We ran LAK on PtAg₃Mg₄Sb₄ (space group P4̄3m) (remark: doubtful) and found that its mixing enthalpy with respect to F4̄3m MgPtSb and F4̄3m MgAgSb is -2.376 meV/atom.
We ran WC on Al₄IrRh₃ (space group P4/mmm) and found that its density of states within about 0.2 eV of the Fermi energy is 0.311 states/eV per atom.
We ran PBEsol on AlGa₃BN₅ (space group R3m) and found that its directional harmonic mean hole mass ⟨1/mh*⟩⁻¹ is 0.562 mₑ.
We ran revTPSS on monoclinic NiP₂ (under biaxial strain of +1.5% in the (010) plane) and found that its theoretical direct band gap is 0.388 eV. Measurements on unstrained NiP2 (monoclinic, C2/c) find a band gap of 0.5 eV (polycrystal, thermal gap extrapolated to 0 K, resistivity vs temperature).
When ordered Ag₂Te₀.₅Se₀.₅ (space group P4mm) is calculated with LDA, the mean atomic volume is 23 A^3/atom.
When Ni₃Se₄O₂ (space group R3) is calculated with PBEsol+DMFT, the theoretical bandgap energy is 0.0 eV.
When PbBaF₄ (space group P4/mmm) is calculated with SevenNet-l3i5 (machine-learned potential), the C44 is 20.74 GPa, the Poisson's ratio (Voigt–Reuss–Hill average) is 0.329, the vL (polycrystal) is 3.933 km/s, the speed of sound (shear waves, polycrystal) is 1.985 km/s and the Debye temperature derived from elastic moduli is 247.2 K.
When LaTaN2S (space group P4mm) is calculated with PBEsol (remark: doubtful: two programs disagree under PBEsol), the directional harmonic mean hole mass ⟨1/mh*⟩⁻¹ is 3.818 mₑ.
We ran r²SCAN on Rb2Li2PtO4 (space group C2/m) and found that its heat of formation is -1.4 eV atom⁻¹.
We ran PBEsol on NbYS₄ (space group C2/c) (remark: without LO-TO splitting) and found that its ω_max(Γ) is 427 cm^-1.
When Zn₂AgY (space group Fm3̄m) is calculated with PBEsol, the bulk modulus K is 87 GPa.
We ran LDA on LiSiNO (space group R3m) (remark: doubtful) and found that its directional harmonic mean hole mass ⟨1/mh*⟩⁻¹ is 1.703 mₑ.
We ran HSE06 on Al2Tl2OSe3 (space group P3m1) and found that its theoretical direct band gap is 1.347 eV and its directional harmonic mean hole mass ⟨1/mh*⟩⁻¹ is 0.590 mₑ.
We ran PBEsol on Ca₄AsBiO (space group I4mm) and found that its bulk modulus K is 51 GPa.
When TiLi₂N₂ (space group P3̄m1) is calculated with HSE06, the theoretical bandgap energy is 1.9 eV.
We ran SevenNet-0 (machine-learned potential) on AlGaInN₃ (space group Cm) and found that its bulk modulus K is 164 GPa.